With r2SCAN, we obtain for the (10-10) surface of HfPtGe in P63mc a surface energy γ of 1.99 J/m^2.
With r2SCAN, we obtain for NiAs-type cobalt monoantimonide in P63/mmc a maximum local magnetic moment of 0.72 μB, a saturation magnetization of 0.00 T, a magnitude of the spin polarisation of the Fermi-level density of states of 0.00 % and an energy gain of the FM state over the most stable alternative spin configuration of -14 meV per magnetic atom.
Calculations on the (001) ordered OsAs0.5P1.5 surface in Pm with r²SCAN+rVV10 yield a surface energy γ of 2.04 J/m^2.
Calculations on ThTaN3 in R3c with r2SCAN yield a G of 84 GPa and a Young's modulus (Y) of 221 GPa.